The (10-10) surface of LiC2 (P6/mmm, #191) was studied in PBE, where its surface energy equals 0.06 J/m2.

Within HSE06+D3, BaSnI4 (C2/m, #12) is found to have a formation energy of -1.24 eV/atom.